| Crystal | Symmetry | System | Theory | Remark | Result |
|---|---|---|---|---|---|
| Mg₅Ni | P6̄2m | substitutional Pt on the Ni site (PtNi), substituted fraction x = 1/6 | DFT (PBEsol) | - | density of states N(E) averaged over approximately EF ± 0.4 eV 0.424 states/eV per atom |
| In2AlSb3 | Pmmn | (100) surface, 5.0 Å film | SOGGA | doubtful | workfunction 4.3 eV |
| 4Hc-Se₂Ta | P6₃mc | substitutional C on the Se site (CSe) (site 1 of 4), substituted fraction x = 1/24 | rev-vdW-DF2 | - | density of states N(E) averaged over approximately EF ± 0.4 eV 0.599 states/eV per atom |
| C₄TaV₅ | C2/m | - | DFT (r2SCAN) | - | a-axis lattice constant 12.82 Å; cell parameter along the b axis 2.959 Å; unit-cell edge length c 5.934 Å; crystal density 7.428 g/cm3; average distance from each atom to its closest neighbor 2.030 Å; β (conventional cell) 106.1 deg |
| Ag₁₁NiSn₄ | Pmm2 | substitutional In on the Ag site (InAg) (site 1 of 7), substituted fraction x = 1/22 | DFT (r2SCAN) | - | density of states N(E) averaged over approximately EF ± 0.4 eV 0.328 states/eV per atom |
| Co4Pd | R-3m | (10-11) surface, 6.6 Å film | DFT (PBEsol) | - | average distance from each atom to its closest neighbor 2.373 Å; slab thickness between the outermost nuclei 5.633 Å; minimum nearest-neighbour distance 2.303 Å |
| AlBiSe | - | substitutional Te on the Bi site (TeBi) in a sheet, substituted fraction x = 1/12 | WC | - | calculated maximum bandgap in the neighbourhood of the Fermi energy 0.883 eV; calculated energy separation between the highest filled and lowest empty states 0.000 eV |
| Ag₂La₄O | I4/mmm | neutral H in an interstitial position (Hᵢ), cell size N_atoms = 35 | hybrid DFT (HSE06) | - | density of states N(E) averaged over approximately EF ± 0.4 eV 0.659 states/eV per atom |